Within DFT-r2SCAN, Ga3Ge2O14SbSr3 (P321) is found to have an ω_max of 834 1/cm, a mean vibrational frequency of 365 1/cm, a Debye temperature from the mean lattice vibrational frequency of 700 K, a widest phononic band gap of 64 1/cm, a zero-point energy (ZPE) of 67.9 meV/atom and a heat capacity per unit mass at constant volume and 298 K of 0.449 J/g·K.
Within r²SCAN+rVV10, ScNbS4 (C2/m) (remark: has imaginary modes; may be too low, without LO-TO splitting) is found to have an ω_max of 377 1/cm.